DFT results

hexagonal gallium mononitride, Mn_Ga–Ge_Ga pair, charge state +1, total spin 2, approximate point group C1
functional: DD-PBE0 on HSE06 geometries
integrated spin density summed over all Ga sites: 0.10 electrons
integrated spin density summed over all Ge sites: 0.01 electrons
integrated spin density summed over all Mn sites: 3.77 electrons
integrated spin density summed over all N sites: 0.12 electrons

beta-Ga2O3 (space group C2/m), In on Ga's site next to a vacancy of Ga, charge -1, spin 1, on the Ga site with 4 O at a mean 1.84 Å and the Ga site with 6 O at a mean 2.00 Å, about Cs symmetry
functional: DFT-HSE06
integrated spin density summed over all Ga sites: -0.03 electrons
integrated spin density summed over all In sites: 0.00 electrons
integrated spin density summed over all O sites: 2.03 electrons

rock salt magnesium monoxide, Va_Mg–Ga_Mg pair, charge state +1, spin S = 1, roughly C2v local symmetry
functional: PBEsol on HSE06 geometries
integrated spin density summed over all Ga sites: 0.00 electrons
integrated spin density summed over all Mg sites: -0.02 electrons
integrated spin density summed over all O sites: 2.02 electrons

α-quartz silicon(IV) oxide (space group P3221), S_O–Ga_Si pair, q = 0, S = 1/2, approximately C1 symmetry
functional: r2SCAN on HSE06 geometries
integrated spin density summed over all Ga sites: -0.01 electrons
integrated spin density summed over all O sites: 0.20 electrons
integrated spin density summed over all S sites: 0.80 electrons
integrated spin density summed over all Si sites: 0.00 electrons

cubic gallium monophosphide, Va_P–Mg_Ga pair, q = +1, S = 1/2, approximately C_3v symmetry
functional: DFT-HSE06
remark: this charge is never the stable one
integrated spin density summed over all Ga sites: 0.63 electrons
integrated spin density summed over all Mg sites: 0.15 electrons
integrated spin density summed over all P sites: 0.22 electrons